Compound & Space group & Case & Theory & Remark & Result \\
\hline
aluminium & Fm-3m, No. 225 & Al_i, two Al atoms sharing one Al site, pair axis roughly ∥ ⟨100⟩ & r2SCAN + dilute-defect thermodynamics with r2SCAN vibrations & not checked against measurements & log10 of the equilibrium defect site fraction at 400 °C (per lattice site) -20.4 \\
OsAl & Pm-3m & Al vacancy & r2SCAN + dilute-defect thermodynamics with r2SCAN vibrations & this method missed its lab check on diffusion in compounds; uses lower magnetic states in which it wasn't relaxed & log₁₀ of the thermal-equilibrium defect concentration per lattice site at 400 °C at exact stoichiometry -25.7; log10 c_eq (per lattice site) at 400 °C, Al-rich by 0.2 at.% -27.5; log10 c_eq (per lattice site) at 400 °C, Os-rich by 0.2 at.% -23.8 \\
Mo3Al & Pm-3n, No. 223 & Al_Mo & r2SCAN + dilute-defect thermodynamics with r2SCAN vibrations & not checked against measurements & log₁₀ of the thermal-equilibrium defect concentration per lattice site at 400 °C at exact stoichiometry -9.4; log10 c_eq (per lattice site) at 400 °C, Al-rich by 0.2 at.% -2.7; log10 c_eq (per lattice site) at 400 °C, Mo-rich by 0.2 at.% -16.0 \\
titanium trialuminide & I4/mmm, No. 139 & Al_i, Al-Al dumbbell on the Al site, approximately along ⟨001⟩, D0_22 structure & r2SCAN + dilute-defect thermodynamics with r2SCAN vibrations & not checked against measurements; uses lower magnetic states in which it wasn't relaxed & log₁₀ of the thermal-equilibrium defect concentration per lattice site at 400 °C at exact stoichiometry -16.1; log10 c_eq (per lattice site) at 400 °C, Al-rich by 0.2 at.% -14.3; log10 c_eq (per lattice site) at 400 °C, Ti-rich by 0.2 at.% -17.9 \\
RuSi & Pm-3m & Si vacancy & r2SCAN + dilute-defect thermodynamics with r2SCAN vibrations & this method missed its lab check on diffusion in compounds & log₁₀ of the thermal-equilibrium defect concentration per lattice site at 400 °C at exact stoichiometry -2.8; log10 c_eq (per lattice site) at 400 °C, Ru-rich by 0.2 at.% -2.3; log10 c_eq (per lattice site) at 400 °C, Si-rich by 0.2 at.% -3.2 \\
pentatitanium trisilicide & P6_3/mcm, No. 193 & antisite–interstitial pair (Ti_Si + Si_i), energetically most favorable configuration among those sampled & PBEsol + dilute-defect thermodynamics with r2SCAN vibrations & not checked against measurements & log₁₀ of the thermal-equilibrium defect concentration per lattice site at 400 °C at exact stoichiometry -16.9; log10 c_eq (per lattice site) at 400 °C, Si-rich by 0.2 at.% -21.7; log10 c_eq (per lattice site) at 400 °C, Ti-rich by 0.2 at.% -13.9 \\
nickel monoaluminide & Pm-3m, No. 221 & Al_i, Al-Al dumbbell on the Al site, approximately along ⟨01-1⟩ & RPBE + dilute-defect thermodynamics with r2SCAN vibrations & not checked against measurements & log₁₀ of the thermal-equilibrium defect concentration per lattice site at 400 °C at exact stoichiometry -34.0; log10 c_eq (per lattice site) at 400 °C, Al-rich by 0.2 at.% -31.5; log10 c_eq (per lattice site) at 400 °C, Ni-rich by 0.2 at.% -35.3 \\
RuAl & Pm-3m & Ru on Al's site & PBEsol + dilute-defect thermodynamics with r2SCAN vibrations & not checked against measurements; uses lower magnetic states in which it wasn't relaxed & log₁₀ of the thermal-equilibrium defect concentration per lattice site at 400 °C at exact stoichiometry -8.1; log10 c_eq (per lattice site) at 400 °C, Al-rich by 0.2 at.% -13.4; log10 c_eq (per lattice site) at 400 °C, Ru-rich by 0.2 at.% -2.7 \\
Pd2Al3 & P-3m1 & interstitial Al, in an open site, not as a dumbbell, lowest such form found & PBEsol + dilute-defect thermodynamics with r2SCAN vibrations & not checked against measurements & log₁₀ of the thermal-equilibrium defect concentration per lattice site at 400 °C at exact stoichiometry -2.9; log10 c_eq (per lattice site) at 400 °C, Al-rich by 0.2 at.% -2.5; log10 c_eq (per lattice site) at 400 °C, Pd-rich by 0.2 at.% -3.3 \\
Al2Ca & Fd-3m, No. 227 & V_Al & RPBE + dilute-defect thermodynamics with r2SCAN vibrations & the same calculation in r2SCAN missed its lab check on diffusion in compounds & log₁₀ of the thermal-equilibrium defect concentration per lattice site at 400 °C at exact stoichiometry -7.8; log10 c_eq (per lattice site) at 400 °C, Al-rich by 0.2 at.% -9.7; log10 c_eq (per lattice site) at 400 °C, Ca-rich by 0.2 at.% -5.4 \\
CaSi & Cmcm & interstitial Si, in an open site, not as a dumbbell, lowest such form found & r2SCAN + dilute-defect thermodynamics with r2SCAN vibrations & not checked against measurements; uses lower magnetic states in which it wasn't relaxed & log₁₀ of the thermal-equilibrium defect concentration per lattice site at 400 °C at exact stoichiometry -16.7; log10 c_eq (per lattice site) at 400 °C, Ca-rich by 0.2 at.% -24.3; log10 c_eq (per lattice site) at 400 °C, Si-rich by 0.2 at.% -10.3 \\
yttrium monosilicide & Cmcm, No. 63 & V_Y & RPBE + dilute-defect thermodynamics with r2SCAN vibrations & the same calculation in r2SCAN missed its lab check on diffusion in compounds & log₁₀ of the thermal-equilibrium defect concentration per lattice site at 400 °C at exact stoichiometry -13.8; log10 c_eq (per lattice site) at 400 °C, Si-rich by 0.2 at.% -6.7; log10 c_eq (per lattice site) at 400 °C, Y-rich by 0.2 at.% -25.1 \\